Relaxed structures from a DFT study of Cr on In's site in InAl3P4 (P-43m)

They can include metastable forms and reference structures, such as a clean host or a free molecule. Learned potentials proposed many of the starting structures, and made any amorphous part.

A periodic cell (Al18CrIn5P24, charge -3, net moment 4 μB), relaxed in DD-RSH-CAM:
48
Lattice="-5.5794 -5.5794 5.5794 -5.5794 5.5794 5.5794 -5.5794 0 -11.1589" pbc="T T T"
P -7.043 1.44 -7.046
Al -8.432 -2.844 -5.563
In -5.581 -0.02 -5.599
Al -8.427 2.795 -5.644
P -9.741 -4.168 -4.151
P -7.054 -1.466 -4.144
P -9.706 1.446 -4.123
Al -11.154 -2.84 -2.85
Al -5.592 -2.758 -2.785
Al -8.37 -0.017 -2.79
Al -2.774 0.024 -2.776
Al -11.223 2.792 -2.84
P -7.049 -4.119 -1.458
P -9.729 -1.465 -1.477
P -4.101 -1.474 -1.457
P -7.039 1.469 -1.467
P -9.719 4.104 -1.49
P -12.626 1.44 -1.449
Al -8.377 -2.752 -0.008
In -11.175 -0.025 0.001
In -5.581 -0.021 -0.024
Al -8.379 2.819 -0.009
P -9.71 -4.119 1.436
P -12.655 -1.472 1.439
P -1.436 -1.427 1.423
P -4.135 1.44 1.435
P -9.719 1.467 1.448
P -7.026 -1.459 1.458
P -7.041 4.106 1.471
Al -2.771 -0.029 2.747
Al -11.166 -2.759 2.766
Al -5.607 -2.843 2.831
Al -13.985 0.022 2.757
Al -8.39 -0.016 2.772
Al -5.54 2.791 2.823
P -7.018 -4.17 4.135
P -9.705 -1.468 4.128
P -4.128 -1.461 4.114
P -7.057 1.446 4.109
P -4.163 4.153 4.137
Al -8.328 -2.846 5.547
In -11.177 -0.018 5.577
In -5.587 -0.002 5.567
Al -8.334 2.792 5.629
Cr -5.59 5.57 5.573
P -7.048 -1.456 7.022
P -9.719 1.438 7.032
Al -8.408 -0.029 8.395

A periodic cell (Al18CrIn5P24, charge +3, net moment 2 μB), relaxed in DD-RSH-CAM:
48
Lattice="-5.5794 -5.5794 5.5794 -5.5794 5.5794 5.5794 -5.5794 0 -11.1589" pbc="T T T"
P -9.688 -1.436 -7.048
P -7.07 1.493 -7.041
Cr -11.159 -5.554 -5.577
Al -8.385 -2.801 -5.614
In -5.601 -0.006 -5.575
Al -8.383 2.818 -5.554
P -9.774 -4.185 -4.197
P -7.053 -1.482 -4.136
P -9.686 1.459 -4.123
Al -11.194 -2.804 -2.816
Al -13.95 -0.009 -2.771
Al -8.367 -0.041 -2.796
Al -2.784 -0.012 -2.776
Al -11.117 2.818 -2.822
Al -5.575 2.781 -2.78
P -7.039 -4.126 -1.475
P -9.695 -1.499 -1.483
P -4.133 -1.451 -1.461
P -12.598 1.506 -1.487
P -7.059 1.459 -1.453
P -9.708 4.155 -1.459
P -15.365 -1.358 -1.366
Al -8.371 -2.826 -0.005
In -11.138 -0.029 -0.027
In -5.587 -0.025 0.02
Al -8.369 2.814 0.002
P -1.375 -1.363 1.367
P -9.701 -4.122 1.474
P -7.042 -1.499 1.467
P -12.599 -1.447 1.454
P -9.683 1.463 1.457
P -4.136 1.509 1.478
P -7.028 4.158 1.454
Al -5.543 -2.804 2.804
Al -13.95 -0.015 2.772
Al -8.37 -0.046 2.786
Al -2.784 -0.003 2.765
Al -11.173 2.781 2.779
Al -5.614 2.824 2.814
P -9.679 -1.489 4.13
P -7.05 1.46 4.109
P -6.957 -4.186 4.194
Al -8.352 2.81 5.547
Al -8.343 -2.801 5.607
In -11.136 -0.01 5.562
In -5.576 -0.002 5.571
P -7.044 -1.433 7.037
P -9.665 1.487 7.039

A periodic cell (Al18CrIn5P24, charge -3, net moment 4 μB), relaxed in DD-RSH-CAM:
48
Lattice="-5.5794 -5.5794 5.5794 -5.5794 5.5794 5.5794 -5.5794 0 -11.1589" pbc="T T T"
P -7.039 1.457 -7.055
In -5.583 0.013 -5.607
Al -8.395 2.821 -5.625
Al -8.395 -2.812 -5.546
P -9.736 -4.147 -4.16
P -7.025 -1.447 -4.123
P -9.705 1.474 -4.128
Al -11.126 -2.812 -2.821
Al -8.379 0.018 -2.805
Al -2.749 0.049 -2.759
Al -11.2 2.818 -2.815
Al -5.583 2.778 -2.8
P -4.104 -1.461 -1.467
P -9.698 -1.448 -1.454
P -12.63 1.454 -1.458
P -7.035 1.453 -1.455
P -9.694 4.117 -1.471
P -7.032 -4.127 -1.449
Al -8.368 -2.8 0
In -11.179 0.006 -0.009
In -5.553 0.009 -0.003
Al -8.369 2.781 -0.001
P -9.709 -4.127 1.448
P -7.034 -1.444 1.446
P -12.63 -1.458 1.459
P -9.707 1.453 1.454
P -4.105 1.454 1.452
P -7.04 4.12 1.462
Al -5.609 -2.813 2.811
Al -2.757 -0.054 2.756
Al -13.987 0.048 2.752
Al -8.357 0.02 2.798
Al -11.157 2.779 2.797
Al -5.536 2.818 2.807
P -9.708 -1.451 4.113
P -4.12 -1.465 4.12
P -7.03 1.473 4.122
P -6.995 -4.148 4.151
P -4.167 4.161 4.162
Al -8.338 -2.814 5.54
Cr -5.58 -5.569 5.58
In -11.149 0.012 5.595
In -5.577 -0.019 5.575
Al -8.341 2.818 5.619
P -7.036 -1.462 7.033
P -9.697 1.455 7.048
P -6.992 4.16 6.993
Al -8.399 -0.054 8.398
